| crystal | space group | method | remark | result |
|---|---|---|---|---|
| orthorhombic Rh2Hf | Cmmm, no. 65 | r2SCAN | - | Vzz at the Hf nucleus 3.58 ×10²¹ V/m²; quadrupole asymmetry parameter for hafnium 0.71; absolute value of eQV_zz/h at the hafnium nucleus 292 MHz; highest Hf NQR frequency 59.2 MHz |
| orthorhombic GaZnCo | Pmmm, no. 47 | r2SCAN | - | unscreened free-carrier plasma energy ħω_p 1.84 eV; smallest principal value of unscreened ħω_p 1.77 eV; energy of the lowest plasmon mode 14.35 eV; −ε′/ε″ (633 nm) 0.14; solar absorptance of an opaque sample 43 %; luminous transmittance T_lum for a 10 nm thin film 35 % |
| hexagonal WSe2 | P63mc, no. 186 | r²SCAN+rVV10 | - | ΔE(VB1–VB2) 0.00 eV |
| hexagonal SnGaSc4N2 | P-6m2, no. 187 | r2SCAN | - | 450 nm reflectance 43 %; 550 nm reflectance 51 %; 633 nm reflectance 54 %; 650 nm reflectance 54 % |
| tetragonal Cu3HoPb2Sr2O8 | P4/mmm, no. 123 | r2SCAN | - | formation energy from the elements -1.93 eV atom⁻¹ |
| monoclinic Ni5B2 | C2/c, no. 15 | r2SCAN | - | shortest Ni–B bond length 1.98 Å |
| ErOBr | P4/nmm | HSE06 | 4f levels left out | theoretical direct band gap 5.58 eV |
| triclinic FeCuCsF6 | P-1, no. 2 | r²SCAN+U | - | volume 15.6 Å³ per atom |
| tetragonal Sn3Au4CuSr2 | P-4m2, no. 115 | r2SCAN | - | theoretical band gap in the presence of spin-orbit coupling 0.00 eV |
| tetragonal Zn2TiMg | P4/mmm, no. 123 | r2SCAN | - | (ρλ)_max (worst transport axis) 18.3 ×10⁻¹⁶ Ω m²; spin polarisation of the current -37 % |
| tetragonal MnFrAs | P4/nmm, no. 129 | r²SCAN+rVV10 | - | electron effective mass for density of states calculations 0.18 m₀; effective density of states in the conduction band at 300 K 2e+18 cm⁻³; spacing of the two lowest conduction bands in the spin channel of the CBM 0.18 eV; hole effective mass 0.91 m₀; mdh* 2.8 m₀; NV (300 K) 1.2e+20 cm⁻³ |
| trigonal RbAlSe2O8 | P-3m1, no. 164 | r2SCAN | - | theoretical dE_g^dir/d ln V -1.23 eV; hydrostatic bulk modulus 23.4 GPa |
| C16H11AgF2N3O2P | P-1 | r²SCAN+rVV10 | - | electron effective mass for density of states calculations 6.8 m₀; effective density of states in the conduction band at 300 K 4.4e+20 cm⁻³; spacing of the two lowest CBs 0.06 eV; hole effective mass 12 m₀; mdh* 7.1 m₀; NV (300 K) 4.7e+20 cm⁻³ |
| hexagonal Pu3Na5O12 | P-62m, no. 189 | r²SCAN+U | - | formation energy from the elements -2.38 eV atom⁻¹ |
| hexagonal Re2Hf | P63/mmc, no. 194 | r2SCAN | - | formation energy from the elements -0.44 eV atom⁻¹ |
| YScRh | Pnma | r2SCAN | - | C11 117 GPa; C12 69.4 GPa; C13 59.2 GPa; C22 111 GPa; C23 73.5 GPa; C33 103 GPa |